Within HSE06 hybrid DFT, interstitial O near the interface of amorphous ZrO2 on amorphous SiO2 (0.6 Å into the amorphous ZrO2 from interface 1, bonded to 2 O at charge +2, bonded to 2 Si + 1 Zr at charge -2) (remark: one site in one model; a metastable level; includes a wider rearrangement of the stack; the defect moves or rebonds away from this site; not converged with the cell's size; an unsure charge correction; its depth differs with its charge; this method missed its lab check; includes rebonding) is found to have a vertical level above valence band of amorphous ZrO2 (charge -1 to -2) of 3.39 eV, a relaxation energy after the vertical transition (charge -1 to -2) of 2.55 eV and a mass-weighted displacement ΔQ between the charge states (-1/-2) of 17.3 amu^½ Å.

Within rev-vdW-DF2//r²SCAN+rVV10, the ligand transfer F* + Htfac → tfac* + HF (tfac = trifluoroacetylacetonate), which hands tfac to a top Li atom (originally bonded to 5 F) on LiF(100) (1.18 nm² cell) (remark: not checked against measurements) is found to have an adsorption energy before reaction (negative if bound) of -0.51 eV and a reaction energy (from the separated reactants to the adsorbed products, before desorption) of 1.17 eV.

A Sb-for-Zn substitution in ZnTe (zinc telluride) (charge +1, no free-carrier scattering, 1e20 defects/cm³) was studied in r²SCAN + T-matrix and Boltzmann transport (remark: this method missed its lab check on dopants that give free carriers; the defect's scattering is probably a little low), where its mean phonon-defect scattering rate (0.5 THz) equals 1.6 ns⁻¹, its mean phonon-defect scattering rate (1 THz) equals 210 ns⁻¹, its mean phonon-defect scattering rate (1.5 THz) equals 66 ns⁻¹ and its mean phonon-defect scattering rate (2 THz) equals 39 ns⁻¹.

Interstitial Ta in 4H-SiC [P63mc] (4H polytype, charge +3, no free-carrier scattering, 1e20 defects/cm³, averaged over directions) was studied in HSE06 (partly with r²SCAN force constants) + T-matrix and Boltzmann transport (remark: the same calculation in r2SCAN missed its lab check on dopants that give free carriers; the defect's scattering is probably a little low; from a small supercell, whose images affect the defect strongly), where its lattice thermal conductivity at 200 K equals 141 W/(m K), its lattice thermal conductivity at 400 K equals 83.1 W/(m K) and its lattice thermal conductivity at 600 K equals 63.9 W/(m K).

Within ωB97M-V/SMD//B3LYP-D4, H3O⁺-mediated In–P bond hydrolysis in In(OH)2(H2O)–PH2 (InP cluster model) in aqueous solution (6 further explicit waters, etchant at 1 mol/L, hydrolysis) (remark: this method missed its lab check; no saddle was found, so a constrained structure stands in for it; includes the metal's uptake of water; the metal may hold too few waters) is found to have a Gibbs energy of the second transition state relative to the separated reactants (In-P breaks, 25 °C) of -15.9 kJ/mol.

Vacancy-assisted Cd migration in TiAl3 (titanium trialuminide) [I4/mmm] (on Al's site, paired with a vacancy of Al) was studied in PBEsol on r²SCAN geometries (remark: not checked against measurements; the host rearranges differently round the pair and the lone vacancy; in the lowest pair an atom of Ti has filled the Al vacancy and left its own site empty), where its solute-vacancy binding energy (positive if they attract) equals 0.25 eV.

Within rev-vdW-DF2//r²SCAN+rVV10, the reaction NH2* + H2O2 → OOH* + NH3 (surface group's replacement) on amorphous Si3N4 with 4.3 NH2 and 4.3 NH per nm² (1.16 nm² cell) (remark: not checked against measurements; its edge-sharing tetrahedra may be unusually reactive; one patch of a glass that a learned potential made) is found to have a reaction energy (from the separated reactants to the separated products) of -0.47 eV, a reaction energy (from the separated reactants to the adsorbed products, before desorption) of -0.77 eV and a desorption energy of the gaseous product of 0.30 eV.

Tc on Si's site in α-quartz SiO2 [P3221] (net spin 3 μB at charge -2 and 4 μB at charge -3, in a metastable form at charge -2) was studied in HSE06 hybrid DFT (remark: an unsure charge correction; such values missed their lab check), where its relaxation energy (charge -2, from the geometry of charge -3) equals 1.44 eV, its Huang Rhys factor (charge -2, from the geometry of charge -3) equals 48, its effective phonon energy (charge -2, along the -2/-3 configuration coordinate) equals 25 meV, its relaxation energy (charge -3, from the geometry of charge -2) equals 1.43 eV, its Huang Rhys factor (charge -3, from the geometry of charge -2) equals 49 and its effective phonon energy (charge -3, along the -2/-3 configuration coordinate) equals 24 meV.

pyridine adsorbed on fluorinated hexagonal La2O3(0001), with 15.0 F per nm² (coverage 0.83 per nm², intact) was studied in RPBE-D3//r²SCAN+rVV10 (remark: not checked against measurements; one of several forms of this termination; the surface is metastable, as it has a lower form), where its adsorption energy (negative if bound) equals -0.91 eV.

An O atom (bonded to 1 In and 2 Ga; 2.92 Å from the defect) at interstitial H (charge +1; as a hydroxyl; nearest metals Ga at 2.5 Å, In at 2.6 Å, Ga at 2.7 Å, Ga at 2.8 Å and In at 3.2 Å) in amorphous oxide of In and Ga in the atomic ratio 1:2 was studied in LAK on r²SCAN geometries (remark: such values missed their lab check; a learned potential made the glass), where its quadrupole coupling C_Q of ¹⁷O equals 4.69 MHz.

the oxygen vacancy with added NH near the interface of amorphous HfO2 on monolayer WSe2 (2.0 Å into the amorphous HfO2 from interface 1) was studied in HISS (remark: one site in one model; not checked against measurements), where its binding energy (positive if bound) relative to a free NH radical (charge 0 before and after) equals 7.31 eV.

A H–Mn defect pair (H_i–Mn_Ga) in GaN (gallium nitride) (net spin 3 μB at charge +2 and 4 μB at charge +1) was studied in HSE06 hybrid DFT (remark: the pair isn't bound at some charges), where its mass-weighted displacement ΔQ between the charge states (+2/+1) equals 1.84 amu^½ Å and its largest displacement of an atom between the charge states (+2/+1) equals 0.14 Å.

Within harmonic transition-state theory on r²SCAN+rVV10//rev-vdW-DF2, the reaction Rh(C2H4)2(acac)* → Rh(C2H4)(acac)* + C2H4* on Rh(111) precovered with 23.5 B per nm² (1.57 nm² cell, acac: acetylacetonate) (remark: the same calculation in rev-vdW-DF2 missed its lab check on clean surfaces' barriers; the layer has a lower arrangement that the search missed; the surface itself rearranges; the search may have missed a lower arrangement of the layer; the slab's lower magnetic state isn't used; may be too fast, as any rise to the separated fragments isn't counted) is found to have a log10 of the reaction probability per collision from the gas (300 °C) of 0.0.

Within r2SCAN meta-GGA, an excess Ta atom in non-crystalline Ni55W45 (relaxed from the largest voids, mean over sites) (remark: not checked against measurements; a learned potential made the glass) is found to have a solution energy (against bulk Ta) of -0.03 eV and a solution energy at the easiest hop's saddle (against bulk Ta) of 2.52 eV.

Within HSE06-D3(BJ)//r²SCAN+rVV10, the reaction O-H* + Sn(tBu)(NMe2)3 → O-Sn(tBu)(NMe2)2* + HNMe2 (first ligand exchange) on amorphous InGaZnO4 with 6.9 OH per nm² (1.16 nm² cell) (remark: one patch of a glass that a learned potential made) is found to have a lowest unoccupied level of the slab (after the step, with any gaseous product gone, relative to vacuum) of -2.79 eV.

the reaction HCOOH* → COOH* + H* on Ru(0001) precovered with 1.3 DMBD per nm² (1.59 nm² cell, dmbd: 2,3-dimethylbutadiene) was studied in optB88-vdW//rev-vdW-DF2 (remark: not checked against measurements), where its reaction energy (each species adsorbed separately) equals -0.84 eV.